[PET-OMat-S (machine-learned potential)] TaSi3C4 in P3m1: elastic tensor component C44 = 75.23 GPa, isotropic Poisson ratio (VRH) = 0.258, aggregate compressional wave velocity VP = 7.852 km/s, transverse sound velocity vt of the polycrystalline aggregate = 4.481 km/s, Debye temperature (elastic) = 657.9 K